formula & case & theory & remark & result \\
\hline
polar o-ZrO$_{2}$ co-doped on the cation sublattice with La (6.25%) and Nb (6.25%) & (001) film, in-plane biaxial strain -2%, a single quasi-random Zr$_{28}$La$_{2}$Nb$_{2}$O$_{64}$ configuration & HSE06 on r2SCAN+rVV10 geometries & not checked against measurements & calculated E$_{gap}$ (counting any defect levels) 4.64 eV \\
MoCl$_{5}$ on the (110) surface of molybdenum precovered with 5.3 chlorine atoms per nm² & in-plane cell area 1.12 nm² & rev-vdW-DF2 & this method missed its lab check on clean surfaces; the layer rearranges into a higher form than its reference, and a lower one may exist; it may split as it lands & surface binding energy of the adsorbate, E$_{b}$ (negative if bound) -4.60 eV \\